At the LDA level, Sr₂TeO (#123) (remark: doubtful: the cell and its end members may not have kept one structure) shows an energy of mixing from SrO and SrTe in the Fm-3m structure of 637.8 meV/atom.